DFT results

β-Ga2O3, Zr–O defect pair (Zr_Ga–O_i), charge -1, on the Ga site with 6 O at 1.94 to 2.07 Å, atom: Zr with 7 O at 2.04 to 2.33 Å, part of the defect
functional: r²SCAN ΔSCF
remark: such values missed their lab check, which had only other elements
Zr 3d core-level shift with respect to Zr_Ga in the +1 charge state: -1.64 eV
initial-state Zr 3d binding-energy shift with respect to the Zr_Ga defect with charge +1: -1.55 eV
final-state component of the Zr 3d CLS (vs. Zr_Ga with q = +1): -0.09 eV